Computed values

| formula | case | theory | remark | harmonic wavenumber (intensity-weighted mean) [cm-1] | anharmonic wavenumber (Morse estimate) [cm-1] | harmonic wavenumber with D in place of H [cm-1] |
|---|---|---|---|---|---|---|
| low-cristobalite SiO₂(101) (single-silanol coverage: 4.9 nm⁻²) | band of the symmetric C-H stretch of CH3 bonded to N (6 modes per cell) at the reacting site after the step Mg-O-H* + Hf(NMe2)4 → Mg-O-Hf(NMe2)3* + HNMe2 (earlier: MgCp2 binds at O-H and loses Cp as CpH, then H2O replaces the grafted group's Cp with OH, releasing CpH), 1.6 nm² cell | r2SCAN+rVV10 | such values missed their lab check in r2SCAN+rVV10; the product may have lower forms | 2940 | 2809 | 2110 |